Calculated properties

OH-terminated amorphous Al2O3 (7.2 OH nm⁻²), reaction MoO2Br2 → MoO2Br* + Br* at a full inhibitor layer of bis(dimethylamino)dimethylsilane (bound by SiMe2(NMe2)2 + H* → SiC4H12N* + C2H7N; 1.8 per nm²), less one molecule per cell,, 1.11 nm² of surface per supercell; r2SCAN+rVV10 (remark: one patch of a glass that a learned potential made; the slab has a lower form); reacting Mo-O distance at the transition state 2.15 Å; reacting Br-Al distance at the transition state 3.55 Å; reacting Mo-Br distance at the transition state 3.56 Å; reacting O-Al distance at the transition state 1.79 Å